crystal; space group; case; functional; result
ordered Ga0.5Al1.5O3; R-3, no. 148; (11-20) facet, 7.3 Å thin film; PBEsol; "mean distance to the nearest neighbour 1.811 Å; distance between the film's outermost nuclei 6.684 Å; shortest distance between two atoms 1.703 Å"
Heusler MnNi2Ge; Fm-3m, no. 225; (110) facet, 4.1 Å thin film; PBE; "mean distance to the nearest neighbour 2.461 Å; distance between the film's outermost nuclei 2.513 Å; shortest distance between two atoms 2.453 Å"
1T-TiSe2; P-3m1; sheet, 2 layers; r2SCAN+D3(BJ); "mean distance to the nearest neighbour 2.548 Å; height between the outermost atoms 9.144 Å; mean spacing of the layers 6.088 Å"
ordered Sb2S1.5Se1.5; P2/m, no. 10; nanosheet, 1-layer slab; PBE+D3(BJ); "mean distance to the nearest neighbour 2.725 Å; height between the outermost atoms 6.997 Å; lattice constant a 3.938 Å; lattice constant b 6.807 Å"
InGaAlAs3; -; (100) slab, film thickness ca. 8 Å, Miller indices {100} in the underlying tetragonal lattice, Sb substitution at the outermost As positions; PBEsol; "mean distance to the nearest neighbour 2.518 Å; height between the outermost atoms 7.308 Å; distance from a replaced site to the nearest atom of the rest of the film 2.592 Å"
L12 Ag3In; -; (111) facet, 4.8 Å thin film; PBEsol; "mean distance to the nearest neighbour 2.921 Å; distance between the film's outermost nuclei 2.734 Å; shortest distance between two atoms 2.918 Å"
NiZnAl2; P21/m, no. 11; (100) facet, 18.6 Å thin film; PBE; "mean distance to the nearest neighbour 2.486 Å; distance between the film's outermost nuclei 17.24 Å; shortest distance between two atoms 2.421 Å"
B3 MgO; -; (110) facet, 11.2 Å thin film; LDA; "mean distance to the nearest neighbour 1.922 Å; distance between the film's outermost nuclei 9.508 Å; shortest distance between two atoms 1.859 Å"
VOF; Pmmn, no. 59; nanosheet, 1-layer slab; PBE+D3(BJ); "mean distance to the nearest neighbour 1.968 Å; height between the outermost atoms 4.306 Å; lattice constant a 3.082 Å; lattice constant b 3.831 Å"
CsCl-type LiPd; Pm-3m, no. 221; (110) facet, 4.2 Å thin film; PBEsol; "mean distance to the nearest neighbour 2.614 Å; distance between the film's outermost nuclei 2.806 Å; shortest distance between two atoms 2.614 Å"
Y2Se3; R-3m; sheet, 2 layers; PBE+D3(BJ); "mean distance to the nearest neighbour 2.789 Å; height between the outermost atoms 15.97 Å; mean spacing of the layers 9.488 Å"
TaAsP; C2/m, no. 12; (100) facet, 4.0 Å thin film; PBEsol; "mean distance to the nearest neighbour 2.502 Å; distance between the film's outermost nuclei 3.132 Å; shortest distance between two atoms 2.424 Å"
SiV2MoO10; P-4, no. 81; nanosheet, 2-layer slab; PBE+D3(BJ); "mean distance to the nearest neighbour 1.676 Å; height between the outermost atoms 10.56 Å; mean spacing of the layers 4.577 Å"
antifluorite K2PtCl6; Fm-3m, no. 225; (110) facet, 13.7 Å thin film; PBEsol; "mean distance to the nearest neighbour 2.530 Å; distance between the film's outermost nuclei 13.39 Å; shortest distance between two atoms 2.308 Å"
Na2HgO2; -; (110) slab, t ≈ 7 Å, outermost Hg atoms replaced with Pb; PBE; "mean distance to the nearest neighbour 2.206 Å; height between the outermost atoms 7.265 Å; distance from a replaced site to the nearest atom of the rest of the film 2.141 Å"
Na2Li4InSb; R-3m, no. 166; (10-10) facet, 5.6 Å thin film; PBEsol; "mean distance to the nearest neighbour 2.825 Å; distance between the film's outermost nuclei 6.103 Å; shortest distance between two atoms 2.601 Å"
Ga2Al2P3As; R3m; (11-20) surface, 9.8 Å film; PBE; "mean distance to the nearest neighbour 2.374 Å; distance between the film's outermost nuclei 8.604 Å; shortest distance between two atoms 2.334 Å"
CsPbBr3; I4/mcm, no. 140; (100) facet, 15.9 Å thin film; LDA; "mean distance to the nearest neighbour 2.995 Å; distance between the film's outermost nuclei 14.38 Å; shortest distance between two atoms 2.762 Å"
Ge2PBr; Pmn21, no. 31; nanosheet, 2-layer slab; rev-vdW-DF2; "mean distance to the nearest neighbour 2.499 Å; height between the outermost atoms 19.65 Å; mean spacing of the layers 11.05 Å"
Bi3SbSeTe5; Cm; (010) surface, 8.6 Å film; PBEsol; "mean distance to the nearest neighbour 2.814 Å; distance between the film's outermost nuclei 8.649 Å; shortest distance between two atoms 2.555 Å"
Ni2B; I4/mcm, no. 140; (101) facet, 6.5 Å thin film; PBE; "mean distance to the nearest neighbour 2.023 Å; distance between the film's outermost nuclei 5.248 Å; shortest distance between two atoms 1.954 Å"
rock-salt InN; -; (110) facet, 9.8 Å thin film; PBEsol; "mean distance to the nearest neighbour 2.246 Å; distance between the film's outermost nuclei 8.150 Å; shortest distance between two atoms 2.192 Å"
HfSeTe; P3m1, no. 156; nanosheet, 5-layer slab; PBE+D3(BJ); "mean distance to the nearest neighbour 2.734 Å; height between the outermost atoms 28.99 Å; mean spacing of the layers 6.433 Å"
Si2CGe; Pmn21; (100) surface, 6.6 Å film; PBEsol; "mean distance to the nearest neighbour 1.980 Å; distance between the film's outermost nuclei 6.417 Å; shortest distance between two atoms 1.789 Å"